Calculated properties

PET-OMat-S (machine-learned potential) run on Ta2NbSe12I [P-421c] finished: formation energy from the elements = -0.56 eV atom⁻¹
SevenNet-0 (machine-learned potential) run on LaYMg4Cd2 [P4/mmm] finished: formation energy from the elements = -0.17 eV atom⁻¹
HSE06 run on Sr2Cu3S5 [Immm] (remark: doubtful: it includes the strain energy of another functional's geometry) finished: formation energy from the elements = -0.91 eV atom⁻¹
r2SCAN run on FePtNi2 [Pm] finished: formation energy from the elements = -0.20 eV atom⁻¹